Crystal	Space group	System	Method	Remark	Result	lab value
ScZn2BiO6	R3	Au substituting for Zn (site 2 of 2), 1 in 8	DFT-r2SCAN	-	energy of substitution 5.09 eV	-
Ti3Al	I4/mmm	-	DFT-PBEsol	-	ΔEf -0.26 eV atom⁻¹	Ti3Al (P63/mmc): formation enthalpy = -23.5 kcal/mol (298 K)
Pd5Al6	C2/m	-	DFT-PBEsol	doubtful: it relaxed to a cell whose proportions differ from the given one's by over 8%	ΔEf -0.83 eV atom⁻¹	-
BeGaAlSe4	I-4	neutral vacant Al site, supercell size: 56 atoms	DFT-HSE06	-	average nearest-neighbor outward relaxation at the defect site -0.065 angstrom; maximum host-atom displacement Δr_max 0.066 angstrom	-
FeCo2NiSe6	R3	-	DFT-r2SCAN	-	unit-cell parameter a 6.023 angstrom; c lattice constant 15.91 angstrom	-
In3AsSb2	C2/m	Sn dopant on a Sb site (next to 5 In and 1 Sb), 1 out of 8	r²SCAN+SOC	-	DOS within ~0.4 eV of EF 0.373 states/eV per atom	-
Sc2S3	C2/c	(010) facet, thickness t = 21.7 Å	DFT-HSE06	-	calculated bandgap 2.15 eV	bulk Sc2S3 (Fddd): band gap = 2.8 eV
fluorite-type PtSn2	Fm-3m	W substituting for Sn, 1 in 16	DFT-r2SCAN	doubtful	energy of substitution 2.34 eV	-
SrCaAuN	Cmcm	(110) facet, thickness t = 10.8 Å	DFT-r2SCAN	-	surface formation energy 1.06 J/m²	-
beta-MoB2	R-3m	vanadium dopant on a Mo site, 1 out of 8	r²SCAN+rVV10	-	DOS within ~0.4 eV of EF 0.301 states/eV per atom	-
Sc3In2AlN6	Pm	neutral vacant N site (site 2 of 6), 48-atom simulation cell, with respect to the elemental phases	r²SCAN+D3(BJ)	-	defect formation energy 3.48 eV	-
SiBiTe3	-	neutral Si-on-Bi antisite in a sheet, 30-atom cell	DFT-HSE06	-	E_vac − E_VBM 5.18 eV	-
Ba3Fe3Si2NbO14	P321	Ge dopant on a Si site, 1 out of 4	DFT-r2SCAN	not the ground state	unit-cell parameter a 8.604 angstrom; c lattice constant 5.247 angstrom; average distance from the dopant site to its 4 nearest neighbors 1.756 angstrom; change in average atomic volume 0.757 %	-
Pt2AgB	R3m	(11-20) surface, 7.6 Å film	DFT-r2SCAN	-	DOS within ~0.2 eV of EF 0.381 states/eV per atom	-
SnGeS2Se2	P3m1	Sb dopant on a Se site (next to 3 Ge), 1 out of 8	r²SCAN+D3(BJ)	-	calculated ε(lowest unoccupied) − ε(highest occupied) 0.000 eV	-
Ge2SeTe	Pmc21	-	r²SCAN+rVV10	-	hole effective mass (harmonic mean over directions) 0.459 m_e	-
Sc2TeSe	R3m	P dopant on a Te site, 1 out of 7	r²SCAN+SOC	doubtful: it includes the strain energy of another functional's geometry	energy of substitution -0.25 eV	-
TiCoAs	Pnma	(010) facet, thickness t = 3.7 Å	r²SCAN+rVV10	-	surface formation energy 2.18 J/m²	-
Ba2Pd6AlSb	R-3m	(11-20) facet, thickness t = 6.8 Å	HISS	doubtful: it includes the strain energy of another functional's geometry	surface formation energy 0.81 J/m²	-
Cu2InAlO4	Pmma	neutral vacant In site, supercell size: 32 atoms	AM05	-	calculated largest spacing between adjacent energy levels near the Fermi level 0.666 eV; calculated ε(lowest unoccupied) − ε(highest occupied) 0.000 eV	-
Hg2Zn3Se3Te2	R3m	(11-20) surface, 6.3 Å film	DFT-r2SCAN	-	surface formation energy 0.24 J/m²	-
La3Ni4Si2	C2/m	(110) surface, 14.9 Å film	DFT-r2SCAN	-	work function Φ 3.35 eV	-
MgCd3SeSTe2	Cm	-	DFT-PBEsol	-	polycrystalline P-wave velocity 3.597 km s⁻¹; polycrystalline transverse sound velocity 1.697 km s⁻¹; Debye temperature (elastic) 183.9 K	-
Sc2Bi3SbTe9	P1	neutral vacant Bi site (site 3 of 3), supercell size: 30 atoms	HLE16	doubtful: the moment doesn't fit the electron count, so bands are partly filled on this k-mesh	calculated largest spacing between adjacent energy levels near the Fermi level 1.173 eV; calculated ε(lowest unoccupied) − ε(highest occupied) 0.000 eV	-